BaLaSiN3 [Cmce] | DD-r2SCANH with spin-orbit coupling | excess of the least direct gap over the band gap by DD-r2SCANH 0.07 eV
(211) TaYB4 surface [Pbam, no. 55] | r²SCAN | work function 3.90 eV
CuHfSi [I4/mmm, no. 139] | r²SCAN | bulk modulus 160 GPa
AlSb [F-43m], temperature: 300 | Boltzmann equation in the hybrid HSE06 | mean lattice thermal conductivity at 300 K by the Boltzmann equation in HSE06 60.69 W/(m K) | lattice thermal conductivity in its worst direction at 300 K by the Boltzmann equation in HSE06 60.69 W/(m K) | ratio of the best direction's lattice thermal conductivity to the worst's at 300 K by the Boltzmann equation in HSE06 1.00 | mean width of the phonons, as a share of their frequency, at 300 K by the Boltzmann equation in HSE06 0.16 % | share of the lattice thermal conductivity that is tunnelling between modes at 300 K by the Boltzmann equation in HSE06 0.40 %; vs expt.: thermal conductivity 60 W/(m K) (298 K, undoped)
HfCu3NaSe4 [P-43m, no. 215] | HSE | theoretical band gap 2.43 eV
BiPb2 [P-3m1, no. 164] | optB86b-vdW | volume 31.0 Å³ per atom
ZnGeTeO6 [P312] | r²SCAN | density 6.19 g/cm³ | energy above competing phases 5 meV/atom | cohesive energy 4.16 eV/atom
ZrHf3C4 [R-3m, no. 166] | r²SCAN | magnetic moment 0.00 μB per atom
YBi [P-6m2], (10-11) surface | r²SCAN | surface energy 0.75 J/m²
LiCa3Ni8O16 [P1] | r2SCAN, harmonic | lowest optical phonon at Γ (negative if imaginary) by r2SCAN 94 cm⁻¹ | highest phonon at Γ without the LO shift by r2SCAN 612 cm⁻¹ | lowest phonon among the waves that double the cell (negative if imaginary) by r2SCAN 51 cm⁻¹ | most imaginary phonon (negative, or 0 if there is none) by r2SCAN 0 cm⁻¹ | top of the phonon spectrum by r2SCAN 613 cm⁻¹ | mean phonon frequency by r2SCAN 363 cm⁻¹
BeScSi [P6_3/mmc, no. 194] | r2SCAN+rVV10 | density 3.03 g/cm³ | energy above competing phases -23 meV/atom | cohesive energy 4.95 eV/atom | states at Fermi level 0.43 per eV per atom
(10-4) GeTe2O6 surface [P2_1/c, no. 14] | r2SCAN+rVV10 | surface energy 0.96 J/m²